Calculated properties

Sr2ScNbO6 in I4/m, tetragonal by SevenNet-l3i5 (machine-learned potential) → atomic volume 13.5 Å³ per atom